{"formula": "KNa₂AgO₂", "sg": "Pnnm", "xc": "r2SCAN", "magnetization M [μB per atom]": 0.00}